Simulation summary

We ran r2SCAN on SrCuSi2 (Pnma) and found that its electrons per atom (filled shells, Cu 3d) is 9.7, its band centre from the Fermi level (filled shells, Cu 3d) is -3.40 eV, its electrons per atom (filled shells, Si 3p) is 3.4 and its band centre from the Fermi level (filled shells, Si 3p) is -3.15 eV. When Ti6SnBi (Amm2) is calculated with r2SCAN, the electrons per atom (filled shells, Bi 6s) is 1.6, the band centre from the Fermi level (filled shells, Bi 6s) is -12.29 eV, the electrons per atom (filled shells, Bi 6p) is 3.8 and the band centre from the Fermi level (filled shells, Bi 6p) is -4.06 eV. When Cs3ScSb2Te6 (C2/m) is calculated with r²SCAN+rVV10, the electrons per atom (filled shells, Sb 5p) is 2.6, the electrons per atom (filled shells, Te 5s) is 1.8, the band centre from the valence band top (filled shells, Te 5s) is -10.48 eV, the electrons per atom (filled shells, Te 5p) is 4.7 and the band centre from the valence band top (filled shells, Te 5p) is -1.85 eV. We ran r²SCAN+U on Br2 F3 Pu2 (C2/m) and found that its electrons per atom (filled shells, Pu 6d) is 1.0, its band centre from the valence band top (filled shells, Pu 6d) is -5.68 eV, its electrons per atom (filled shells, Pu 5f) is 5.5, its band centre from the valence band top (filled shells, Pu 5f) is -0.98 eV, its electrons per atom (filled shells, Br 4p) is 5.2 and its band centre from the valence band top (filled shells, Br 4p) is -4.18 eV. When Y2Cu3In (Fmmm) is calculated with r2SCAN, the electrons per atom (filled shells, In 5p) is 2.8 and the band centre from the Fermi level (filled shells, In 5p) is -2.12 eV. We ran r2SCAN on C1 Fe6 N1 Zn2 (C2/m) and found that its electrons per atom (filled shells, Fe 3d) is 6.7, its band centre from the Fermi level (filled shells, Fe 3d) is -2.99 eV, its electrons per atom (filled shells, Zn 3d) is 10, its band centre from the Fermi level (filled shells, Zn 3d) is -7.44 eV, its electrons per atom (filled shells, C 2p) is 3.7 and its band centre from the Fermi level (filled shells, C 2p) is -5.43 eV. We ran r2SCAN on Ge2 Mg1 Ni9 (P4/mmm) and found that its electrons per atom (filled shells, Ni 3d) is 8.9, its band centre from the Fermi level (filled shells, Ni 3d) is -1.98 eV, its electrons per atom (filled shells, Ge 4s) is 1.5, its band centre from the Fermi level (filled shells, Ge 4s) is -9.74 eV, its electrons per atom (filled shells, Ge 4p) is 3.1 and its band centre from the Fermi level (filled shells, Ge 4p) is -4.96 eV. We ran r2SCAN on Ge1 La1 Pt1 (I4$_{1}$md) and found that its electrons per atom (filled shells, La 5d) is 1.9, its band centre from the Fermi level (filled shells, La 5d) is -2.62 eV, its electrons per atom (filled shells, La 4f) is 0.2, its band centre from the Fermi level (filled shells, La 4f) is -1.86 eV, its electrons per atom (filled shells, Pt 5d) is 9.0 and its band centre from the Fermi level (filled shells, Pt 5d) is -3.55 eV. When L12 TaCo$_{3}$ (Pm$\bar{3}$m) is calculated with r2SCAN, the electrons per atom (filled shells, Ta 5d) is 4.1, the band centre from the Fermi level (filled shells, Ta 5d) is -3.36 eV, the electrons per atom (filled shells, Co 3d) is 7.9 and the band centre from the Fermi level (filled shells, Co 3d) is -2.01 eV. When Sc3Ti2NbN6 (C2/m) is calculated with r2SCAN, the electrons per atom (filled shells, N 2p) is 4.2 and the band centre from the Fermi level (filled shells, N 2p) is -4.89 eV. We ran r2SCAN on Ba2 N1 O3 Ta1 (Immm) and found that its electrons per atom (filled shells, N 2p) is 4.4 and its band centre from the valence band top (filled shells, N 2p) is -1.65 eV. We ran r2SCAN on P2 Pd1 Sc6 Se3 (C2/m) and found that its electrons per atom (filled shells, Se 4p) is 4.8 and its band centre from the Fermi level (filled shells, Se 4p) is -4.69 eV. When Cu1 Ge2 Mn1 Y1 (I$\bar{4}$m2) is calculated with r2SCAN, the electrons per atom (filled shells, Ge 4s) is 1.4, the band centre from the Fermi level (filled shells, Ge 4s) is -9.42 eV, the electrons per atom (filled shells, Ge 4p) is 3.3 and the band centre from the Fermi level (filled shells, Ge 4p) is -3.48 eV. When Br5 Cd1 Cs1 K2 (I4/mcm) is calculated with r²SCAN+rVV10, the electrons per atom (filled shells, Cs 5p) is 6.0, the band centre from the valence band top (filled shells, Cs 5p) is -6.88 eV, the electrons per atom (filled shells, K 3p) is 6.0, the band centre from the valence band top (filled shells, K 3p) is -12.44 eV, the electrons per atom (filled shells, Cd 4d) is 10 and the band centre from the valence band top (filled shells, Cd 4d) is -7.74 eV. When scandium tellurite (P6$_{3}$/m) is calculated with r2SCAN, the electrons per atom (filled shells, Sc 3d) is 1.2, the band centre from the valence band top (filled shells, Sc 3d) is -2.49 eV, the electrons per atom (filled shells, Te 5s) is 1.3, the band centre from the valence band top (filled shells, Te 5s) is -7.50 eV, the electrons per atom (filled shells, Te 5p) is 1.9 and the band centre from the valence band top (filled shells, Te 5p) is -3.58 eV. When Nb3NiAl3Ge2 (P-62m) is calculated with r2SCAN, the electrons per atom (filled shells, Ge 4s) is 1.1, the band centre from the Fermi level (filled shells, Ge 4s) is -10.30 eV, the electrons per atom (filled shells, Ge 4p) is 2.8 and the band centre from the Fermi level (filled shells, Ge 4p) is -4.36 eV. We ran r2SCAN on Ag1 F5 Ir1 (C2/c) and found that its electrons per atom (filled shells, Ag 4d) is 9.9, its band centre from the valence band top (filled shells, Ag 4d) is -1.15 eV, its electrons per atom (filled shells, Ir 5d) is 6.5, its band centre from the valence band top (filled shells, Ir 5d) is -3.26 eV, its electrons per atom (filled shells, F 2p) is 5.6 and its band centre from the valence band top (filled shells, F 2p) is -4.86 eV. We ran r2SCAN on O7 Re1 Y3 (C222$_{1}$) and found that its electrons per atom (filled shells, Y 4d) is 1.1, its band centre from the valence band top (filled shells, Y 4d) is -4.49 eV, its electrons per atom (filled shells, Re 5d) is 4.3, its band centre from the valence band top (filled shells, Re 5d) is -4.75 eV, its electrons per atom (filled shells, O 2p) is 4.9 and its band centre from the valence band top (filled shells, O 2p) is -4.18 eV. When Zr4WC5 (R-3m) is calculated with r2SCAN, the electrons per atom (filled shells, Zr 4d) is 2.8, the electrons per atom (filled shells, W 5d) is 4.5, the electrons per atom (filled shells, C 2p) is 3.3 and the band centre from the Fermi level (filled shells, C 2p) is -3.31 eV. We ran r2SCAN on Pt1 Sb1 Sn1 (P2$_{1}$/c) and found that its electrons per atom (filled shells, Sb 5s) is 1.7, its band centre from the Fermi level (filled shells, Sb 5s) is -9.38 eV, its electrons per atom (filled shells, Sb 5p) is 3.3 and its band centre from the Fermi level (filled shells, Sb 5p) is -3.19 eV. We ran r2SCAN on Pt1 Rh1 Sr1 (Imma) and found that its electrons per atom (filled shells, Rh 4d) is 8.6, its band centre from the Fermi level (filled shells, Rh 4d) is -1.86 eV, its electrons per atom (filled shells, Pt 5d) is 9.1 and its band centre from the Fermi level (filled shells, Pt 5d) is -3.16 eV. We ran r2SCAN on Al5 Pt4 Sr2 (Fmmm) and found that its electrons per atom (filled shells, Pt 5d) is 9.2, its band centre from the Fermi level (filled shells, Pt 5d) is -3.99 eV, its electrons per atom (filled shells, Al 3p) is 2.2 and its band centre from the Fermi level (filled shells, Al 3p) is -3.63 eV. When Ca2 N2 Ni1 (C2/m) is calculated with r2SCAN, the electrons per atom (filled shells, Ni 3d) is 8.5, the band centre from the Fermi level (filled shells, Ni 3d) is -2.68 eV, the electrons per atom (filled shells, N 2p) is 4.6 and the band centre from the Fermi level (filled shells, N 2p) is -3.20 eV. When Co1 Nb1 Pd1 (Cmcm) is calculated with r2SCAN, the electrons per atom (filled shells, Nb 4d) is 4.3, the band centre from the Fermi level (filled shells, Nb 4d) is -2.74 eV, the electrons per atom (filled shells, Co 3d) is 7.7, the band centre from the Fermi level (filled shells, Co 3d) is -2.42 eV, the electrons per atom (filled shells, Pd 4d) is 9.2 and the band centre from the Fermi level (filled shells, Pd 4d) is -3.46 eV.